Calculated properties

Compound  Symmetry  Theory  Result
CaZrSiO5  P-1  HSE06 hybrid DFT  calculated band-gap energy 6.23 eV
(110)-oriented cubic ZrNbOs$_2$ surface  Fm$\bar{3}$m, no. 225  r2SCAN meta-GGA  surface energy 1.91 J/m2